First-principles data

When the gas-phase dissociative electron attachment e⁻ + Ta(NEt)I3 → Ta(NEt)I2 + I⁻ is calculated with ωB97M-V//ωB97X-D3(BJ) (remark: not checked against measurements), the thermochemical threshold at 0 K is 0.40 eV.
We ran DD-RSH-CAM on interstitial C (Cᵢ) in GaAl₇N₈ (No. 8) (an ordered alloy) (remark: a lower state may be missing; this method missed its lab check) and found that its trap level Et − Ev (4+/2+) is 1.38 eV, its trap depth Ec − Et (4+/2+) is 4.61 eV, its trap level Et − Ev (2+/+) is 2.66 eV, its trap depth Ec − Et (2+/+) is 3.33 eV, its trap level Et − Ev (+/0) is 3.46 eV and its trap depth Ec − Et (+/0) is 2.53 eV.
When the surface reaction cyclo[CCCCH(O)CH](a) → CCHCH(O)CC(a) on the Ru(10-15) facet is calculated with harmonic transition-state theory on RPBE//rev-vdW-DF2, the log10 of the forward rate constant in s⁻¹ at 200 °C is 4.9, the log10 of the forward rate constant in s⁻¹ at 300 °C is 6.3, the log10 of the forward rate constant in s⁻¹ at 400 °C is 7.3 and the log10 kr (s⁻¹) for the reverse reaction at 300 °C is 1.1.
When the initial uptake of tricarbonyl(trimethylenemethane)ruthenium after the inhibitor acetylacetone (enol) (100 Pa; a layer with a one-molecule gap in each cell wherever it stays) on bare W(110) versus amorphous SiO2 with 4.1 OH per nm² (precursor at 10 Pa) is calculated with transition-state theory on optB88-vdW//r²SCAN+rVV10 (no better than guessing on published processes) (remark: r2SCAN+rVV10 missed its lab check on sticking probabilities; first steps on ideal surfaces, not a film's selectivity; one patch of a glass that a learned potential made; the limits are for a further step that takes 1 s or no time; the reference surface relaxed to a lower form; the slab has a lower form; this approach missed its lab check on selectivity; uptake on W(110) may be too high), the log10 uptake-rate ratio, W(110) over SiO₂, at 250 °C (lower bound) is 4.7, the log10 uptake-rate ratio, W(110) over SiO₂, at 350 °C (lower bound) is 4.8, the maximum log10 ratio of uptake rates, W(110) over SiO₂, at 250 °C (upper bound) is 6.9 and the maximum log10 ratio of uptake rates, W(110) over SiO₂, at 350 °C (upper bound) is 8.7.